DFT results

## gaseous AlMe(dmae), name: (2-dimethylaminoethoxo)(methyl)aluminium
B2GP-PLYP-D3(BJ)//ωB97X-D3(BJ) results
remark: not checked against measurements
vertical ionization energy: 5.96 eV
adiabatic ionization energy: 4.81 eV
vertical electron affinity: -0.10 eV
adiabatic electron affinity: 0.26 eV
anion vertical detachment energy: 0.64 eV

## dimerized Si(100) (2×1) fully covered by OH/H pairs, one per dimer, with the OH groups in line along one side of the row, Si atom (in SiH3; bonded to 3 H, and to Si of the surface) of reacted Si2H6 (split into SiH3 (on Si) and H4OSi (with OH from the slab, with no bond to the surface)), adsorbed at a surface density of 0.85 × 10¹⁴ per cm²
PBEsol ΔSCF on r2SCAN+rVV10 geometries results
remark: not checked against measurements; other products may be lower
core-level Si 2p3/2 binding-energy shift (relative to Si bonded to 3 H and Si in gaseous Si2H6): -2.04 eV

## hydroxylated (-111) surface of monoclinic HfO$_{2}$ with 2.3 terminal OH/nm² and 2.3 bridging OH/nm², band of the O-H stretch of hydrogen-bonded OH bonded to two Hf (the higher in wavenumber of 2 such; one mode per cell) at the reacting site after the step O-H* + MoO2Cl2 → O-MoO2Cl* + HCl, cell area 1.3 nm²
DFT-PBEsol results
remark: the product may have lower forms
mean length of the stretching bonds: 0.983 Å

## CH$_{3}$NH* → CH$_{2}$NH* + H* on Al/Sc-terminated Al$_{3}$Sc(111)
rev-vdW-DF2 results
remark: not checked against measurements
reaction energy (each species adsorbed separately): -0.13 eV

## the gas-phase dissociation SnCl2(PMe3)⁺ → SnCl(PMe3)⁺ + Cl
ωB97M-V//ωB97X-D3(BJ) results
remark: not checked against measurements
dissociation energy at 0 K: 2.02 eV

## 2H-MoSe$_{2}$ (P63/mmc) doped on the Mo site to Ta/(Ta + Mo) = 12.5% (2.0×10²¹ cm⁻³), neutral dopants periodically arranged in the layered bulk, cell fixed to the undoped r2SCAN+rVV10 one, spin-orbit interaction omitted
TASK on r2SCAN+rVV10 geometries results
remark: the same calculation in HSE06 missed its lab check; the sampled k-points may miss some valleys
optical effective mass (undoped host with as many holes in jellium): 1.03 m_e
unscreened plasma energy (undoped host with as many holes in jellium): 1.64 eV

## gas-phase electron-impact dissociative ionization e + CoF$_{3}$ → CoF$_{2}$⁺ + F + 2e
CCSD(T)//ωB97X-D3(BJ) results
remark: not checked against measurements
thermochemical threshold energy at 0 K: 14.28 eV

## the aqueous conversion of [Pb(C2H7NO)(H2O)4]²⁺ (distorted pentagonal pyramidal, singlet, ligand bound by 1 alcohol OH and 1 amine N, protonated at coordinated alcohol O) to [Pb(C2H7NO)(H2O)2]²⁺ (seesaw, singlet, ligand bound by 1 alcohol OH and 1 amine N, protonated at coordinated alcohol O), balanced by liquid water; ligand, in any protonation state: ethanolamine
ωB97M-V/SMD//B3LYP-D4 with no outer waters results
remark: not checked against measurements
standard Gibbs energy change at 25 °C: -7.5 kJ/mol